1. ordered Sc0.2Ga0.8N (I-4m2): MS0 volume 12 Å3/atom
2. InGa3P2Bi2 (Amm2): DFT (r2SCAN) theoretical bandgap 0.0 eV